weissbergite (TlSbS2) (P-1), P_S (site 4 of 4), 1/16 substitution by BLYP (remark: doubtful: it includes the strain energy of another functional's geometry) → substitutional energy 2.00 eV
Al4GaRhSc (P4/mmm), Cd_Al, 1/16 substitution by DFT (r2SCAN) → substitutional energy 0.82 eV
orthorhombic TaLaO4, Br_O (site 3 of 4), 1/16 substitution by hybrid DFT (HSE06) (remark: doubtful: it includes the strain energy of another functional's geometry) → substitutional energy 5.83 eV
ScY4Se4 (I4/m), Lu_Y, 1/16 substitution by r2SCAN+SOC (remark: doubtful: it includes the strain energy of another functional's geometry) → substitutional energy 0.44 eV
ZrHf3O (P1), N_O (next to 5 Hf and 1 Zr), 1/6 substitution by DFT-PBEsol → substitutional energy 1.51 eV
Zn2Cd4Se5Te (P3m1), Br_Se (site 2 of 5), 1/15 substitution by r2SCAN+rVV10 → substitutional energy 0.88 eV
GaInPd2Ti2 (P-6m2), Zr_Ti, 1/12 substitution by rev-vdW-DF2 (remark: doubtful: it includes the strain energy of another functional's geometry) → substitutional energy -0.32 eV
α-VSr2O4 (I4/mmm), Lu_Sr, 1/10 substitution by DFT (r2SCAN) → substitutional energy -1.14 eV
YB (R-3m), Ga substituting for B, 1 in 14 by vdW-DF2 (remark: doubtful: it includes the strain energy of another functional's geometry) → substitutional energy 1.06 eV
TaNb2VC4 (P4/mmm), Hf_Nb, 1/8 substitution by vdW-DF-cx (remark: doubtful: it includes the strain energy of another functional's geometry) → substitutional energy -0.72 eV
TaKO3 (C2/c), Ba_K, 1/8 substitution by hybrid DFT (HSE06) → substitutional energy -1.09 eV
Al2In6P5Sb3 (Pm), Ru_In (site 5 of 6), 1/12 substitution by hybrid DFT (HSE06) → substitutional energy 1.77 eV
pilsenite (Bi4Te3) (R-3m), Lu_Bi (3-fold site), 1/16 substitution by DFT (r2SCAN) → substitutional energy -0.58 eV
Ti3Pd (Pm-3n), Ag substituting for Pd, 1 in 8 by DFT-PBEsol → substitutional energy 1.34 eV
Mn8N (Fm-3m), C_N, 1/4 substitution by DFT (r2SCAN) (remark: doubtful: the cells may be in different spin or electronic states, so their differences needn't come from the stated change) → substitutional energy 0.53 eV
Zn3HgTe4 (Pmn2_1), Ag_Hg, 1/4 substitution by DFT (LDA) (remark: doubtful: it includes the strain energy of another functional's geometry) → substitutional energy 0.63 eV
SrLaIr (P21/m), Au substituting for Ir, 1 in 8 by MACE-MPA-0 (machine-learned potential) → substitutional energy -0.34 eV
CdSnAsSb (R3m), In substituting for Cd, 1 in 7 by DFT (r2SCAN) (remark: doubtful) → substitutional energy -0.05 eV
Sc4Te4Se (C2/m), I_Te (5-fold site), 1/12 substitution by DFT (r2SCAN) → substitutional energy 0.58 eV
Zn3PbS4 (P-43m), Al_Zn, 1/12 substitution by optPBE-vdW (remark: doubtful: it includes the strain energy of another functional's geometry) → substitutional energy 0.17 eV
ZrNi2Si2 (I4/mmm), Ir substituting for Ni, 1 in 10 by hybrid DFT (HSE06) → substitutional energy -0.40 eV
MoPd6Zn (P4/mmm), W substituting for Mo, 1 in 4 by r2SCAN+rVV10+SOC → substitutional energy 0.00 eV
Ca3SiO5 (P63mc), Al substituting for Si, 1 in 4 by MACE-MPA-0+D3(BJ) (machine-learned potential) → substitutional energy 1.49 eV
SnGe4Se2Te3 (R3m), Sb_Se (site 1 of 2), 1/8 substitution by r2SCAN+SOC (remark: doubtful: it includes the strain energy of another functional's geometry) → substitutional energy 0.72 eV